According to HSE06, BrCl3Na4 (Immm) (-0.75% biaxial strain in the (100) plane) has a calculated widest gap near the Fermi level of 6.055 eV and a calculated gap between filled and empty levels of 6.055 eV.
According to PBEsol, the (110) surface of SrPdPtAs2 (P4/nmm) (6.6 Å film) has a surface energy of 0.91 J/m².
At the r2SCAN level, a thin film exposing the (010) face of AuPdSn8 (about 12 Å thick, orientation given in the ordered crystal's axes, with indium in place of the outermost tin) shows a work function of 4.07 eV.
At the GFN1-xTB (tight binding) level, AlGaP2 (R3m) shows a shear modulus (Hill average) of 36.93 GPa, a Young's modulus (Hill average) of 93.88 GPa, an elastic constant C11 of 124.2 GPa, an elastic constant C12 of 45.17 GPa, an elastic constant C13 of 36.59 GPa and an elastic constant C33 of 130.5 GPa.
According to PET-OMat-S (machine-learned potential), O5TaV (0 1 0) (P2_1/m) (7.4 Å slab) has a surface energy of 0.52 J/m².
At the PBEsol level, η2-AlCu (1 0 0) (8.8 Å slab) shows a work function of 4.09 eV.
At the PBEsol level, AuGaLi (F-43m) shows a lattice constant a of 6.009 Å, a density of 8.375 g/cm³, a mean distance to the nearest neighbour of 2.602 Å and a shortest distance between two atoms of 2.602 Å.
According to r2SCAN, a neutral Ni vacancy in NiSi2 (Fm-3m) (24-atom cell) has a mean outward shift of the defect site's first shell of neighbours of -0.077 Å and a largest shift of a host atom of 0.150 Å.
According to PBEsol, Al2TaTi (1 1 0) (Pmmm) (4.6 Å slab) has a mean distance to the nearest neighbour of 2.738 Å, a distance between the film's outermost nuclei of 2.599 Å and a shortest distance between two atoms of 2.623 Å.
According to r2SCAN+rVV10, a 2D slab of Mo2SeTe3 (Pmn2_1) (2 layers thick) (remark: doubtful) has an ionization potential of 4.72 eV.
At the HSE06 level, Cd3Se3TeZn (R3m) shows a calculated band gap of 1.41 eV.
At the RPBE level, the (100) surface of In2PBr (Pmn21) (4.1 Å film) shows a calculated smallest direct gap of 0.904 eV.